Within ωB97M-V//ωB97X-D3(BJ), the gas-phase dissociation IrCp(NCMe)⁺ (rearranged) → Ir(NCMe) + Cp⁺ (NCMe: acetonitrile) (remark: not checked against measurements) is found to have an energy change on dissociation at 0 K of 6.21 eV.

An O atom (bonded to 4 Zn; 3.81 Å from the defect) at an O vacancy holding two H (charge +2; as one H on metal and a hydroxyl; the missing O was bonded to 4 Zn; nearest metals Zn at 1.8 Å, Zn at 1.9 Å, Zn at 2.1 Å, Zn at 2.4 Å and Zn at 3.4 Å) in a-GaZnO (Ga:Zn = 1:2) was studied in r2SCAN meta-GGA (remark: not checked against measurements; a learned potential made the glass; without the cell's charged background, about 0.2 eV higher per unit of positive charge; with the core hole its sign may differ), where its initial-state oxygen 1s core-electron binding energy minus its mean value in the film without defects equals 0.16 eV and its O 1s binding energy shift in the initial-state approximation, relative to the same atom without the defect equals 0.13 eV.